{"formula": "InRu2Ta(110) surface", "sg": "Fm-3m, No. 225", "case": "film 8.9 angstroms in thickness", "xc": "r²SCAN", "work function φ [eV]": 4.48}
{"formula": "In3CuAg4(11-20) surface", "sg": "P3m1, No. 156", "case": "film 7.7 angstroms in thickness", "xc": "PBEsol", "work function φ [eV]": 4.16}